Computed values

Compound	Space group	Theory	Remark	Result
Ba2CaV2O7	Cmc21	DFT-r2SCAN	-	maximum local spin moment 0.930 μB
Sr2CrTaO6	I4/m	DFT-PBEsol	not the ground state	maximum local spin moment 2.642 μB; median optical transition energy E_med 6.357 eV